Calculated properties

According to r2SCAN with semicore states, a Zn atom (bonded to 4 O at 1.94 to 2.02 Å) (the higher in coupling of 2 such) in amorphous In-Zn oxide (In:Zn = 1:5) (defect-free, quenched sample 4) (remark: such values missed their lab check; a learned potential made the glass; the sign means little, as η is near 1) has a quadrupole coupling C_Q of ⁶⁷Zn of 23.2 MHz.
According to HSE06 on r2SCAN geometries, a Zn atom (bonded to 4 O; 3.37 Å from the defect) at interstitial H (charge -1; as H on metal; nearest metals Ga at 1.6 Å, In at 2.1 Å, In at 2.9 Å, Zn at 3.4 Å and Ga at 3.7 Å) in a-In–Ga–Zn–O with cation ratio In:Ga:Zn = 2:1:3 (remark: such values missed their lab check; a learned potential made the glass; usually not the lowest form at this charge; includes a lasting rearrangement of the glass) has a quadrupole coupling C_Q of ⁶⁷Zn of 27.2 MHz.